DFT results

According to HSE06, the (100) surface of CaZn3Ge2 in C2/m (21.5 Å film) has a density of states within about 0.2 eV of the Fermi level of 0.204 states/eV per atom. At the r2SCAN level, rhombohedral BaSrZnAl in R3m, rhombohedral shows a density of states within about 0.2 eV of the Fermi level of 1.032 states/eV per atom and a mean Fermi velocity of 2.510 10⁵ m/s. According to HSE06, orthorhombic Sc$_3$PdO(110) in Cmcm, orthorhombic (12.7 Å film) has a density of states within about 0.2 eV of the Fermi level of 0.546 states/eV per atom. According to HSE06, tetragonal Ta$_4$Rh$_5$(100) in I4/mmm, tetragonal (16.8 Å film) has a density of states within about 0.2 eV of the Fermi level of 0.576 states/eV per atom. At the WC level, rhombohedral BaPdZnAl(11$\bar{2}$0) in R3m, rhombohedral (8.7 Å film) (remark: doubtful) shows a density of states within about 0.2 eV of the Fermi level of 0.741 states/eV per atom. According to r2SCAN, the (001) surface of TaNb2O6 in P42/mnm (13.1 Å film) has a density of states within about 0.2 eV of the Fermi level of 0.366 states/eV per atom. At the PBEsol level, the (001) surface of YSc2Te4 in C2/m (19.2 Å film) shows a density of states within about 0.2 eV of the Fermi level of 0.545 states/eV per atom. At the HSEsol level, the (101) surface plane of tetragonal WGe$_2$ (tungsten digermanide) in I4/mmm, tetragonal (15.3 Å film) shows a density of states within about 0.2 eV of the Fermi level of 0.321 states/eV per atom. According to vdW-DF3-opt1, tetragonal Ti$_8$Nb(110) in I4/mmm, tetragonal (12.3 Å film) has a density of states within about 0.2 eV of the Fermi level of 1.984 states/eV per atom. According to PBEsol, tetragonal Pt$_8$Ni(100) in I4/mmm, tetragonal (12.3 Å film) has a density of states within about 0.2 eV of the Fermi level of 1.736 states/eV per atom, a spin polarisation near the Fermi level of -20.63 % and a largest spin moment on one atom of 0.798 μB. According to r2SCAN, hexagonal Y$_3$Cu$_2$In$_3$(10$\bar{1}$0) in P$\bar{6}$2m, hexagonal (19.4 Å film) has a density of states within about 0.2 eV of the Fermi level of 0.707 states/eV per atom. At the MVS level, tetragonal NbMo$_2$ in I4/mmm, tetragonal shows a density of states within about 0.2 eV of the Fermi level of 0.434 states/eV per atom and a mean Fermi velocity of 8.035 10⁵ m/s.